Within r2SCAN, a Zn atom (bonded to 4 O; 2.64 Å from the defect) at interstitial H (charge +1; as a hydroxyl; nearest metals In at 2.5 Å, Zn at 2.5 Å, Zn at 2.6 Å, Zn at 2.8 Å and Zn at 2.8 Å) in a-In-Zn-O (cation ratio In:Zn = 1:5) (remark: such values missed their lab check; a learned potential made the glass; includes a lasting rearrangement of the glass) is found to have a ⁶⁷Zn quadrupolar coupling constant C_Q of 23.0 MHz and a quadrupole asymmetry parameter η of 0.73.